Simulation summary

According to MS2, As2 In1 P4 Se12 Tl1 (P1, triclinic) (remark: doubtful: it includes the strain energy of another functional's geometry) has a mixing energy relative to TlAsP₂Se₆ and InAsP₂Se₆ in the P21 structure of 0.020 meV per atom.